Ca4Al6O13 in I-43m
functional: diffusion Monte Carlo on cohesion (with LDA's fixed nodes)
cohesive energy by diffusion Monte Carlo: 6.16 eV per atom

manganese cobalt silicide MnCo3Si4 in R3, (11-23) slab
functional: r²SCAN
surface energy: 1.94 J/m2

titanium copper silicide TiCuSi in Pnma, (1 1 2) slab
functional: r²SCAN
work function: 4.52 eV

Hf4Al4C7 in P-3m1
functional: r²SCAN
net moment: 0.00 μB/atom

CaGeTe2 in P4/mmm, no spin
functional: r2SCAN+rVV10
energy of formation: -0.92 eV/atom

lithium cadmium indium telluride LiCd2InTe4 in I-42m
functional: r2SCAN+rVV10
volume: 33.6 Å³/atom

Fe2GaAl in Pmmm
functional: r²SCAN
net moment: 0.00 μB/atom

Te2Br2Cl2 in P1
functional: HSE06
calculated least direct gap: 2.04 eV

NbAg2 in P6/mmm, (10-12) surface
functional: r²SCAN
surface energy: 1.66 J/m2

zinc manganese sulfide Zn3MnS4 in P-4m2, (2 0 1) slab
functional: r²SCAN
remark: may be polar
surface energy: 0.70 J/m2

InZnPSe in R3m
functional: r2SCAN+rVV10
energy of formation: -0.57 eV/atom

Ca4Se3Cl2 in C2/m
functional: r2SCAN+rVV10
shear modulus: 21 GPa
Young's modulus: 54 GPa

Ba3SiI2 in Fddd
functional: r2SCAN+rVV10
bulk modulus: 22 GPa

SrPt2B in P6222, (20-21) surface
functional: r²SCAN
surface energy: 1.12 J/m2

Li2YS3 in P-1
functional: r²SCAN
net moment: 0.00 μB/atom

mullite-type Al5O9B
functional: r2SCAN+rVV10
net moment: 0.00 μB/atom

dinickel germanide(11-24) surface in P6_3/mmc, no spin
functional: r²SCAN
surface energy: 1.62 J/m2

manganese iron boride MnFe2B4 in Immm
functional: r2SCAN+rVV10
net moment: 0.00 μB/atom

CASN in Cc
functional: r²SCAN
density: 3.25 g/cm³
energy above competing phases: -17 meV/atom
cohesive energy: 5.64 eV/atom
experimental value: CaAlSiN3 (Cmc21): density = 3.26 g/cm³ (Eu2+-activated phosphor)

CdCu2GeTeSe3 in Cm
functional: r2SCAN+rVV10
density: 5.84 g/cm³
energy above competing phases: 18 meV/atom
cohesive energy: 3.36 eV/atom

Hf3RuRh4 in Pbam
functional: PBEsol
bulk modulus: 217 GPa

sodium mercury antimonide NaHgSb in P6_3mc, (0001) slab
functional: r²SCAN
surface energy: 0.32 J/m2

half-Heusler SnPtTi
functional: r2SCAN+rVV10
net moment: 0.00 μB/atom

ErPSe4 in P-1
functional: r²SCAN
shear modulus: 9 GPa
Young's modulus: 22 GPa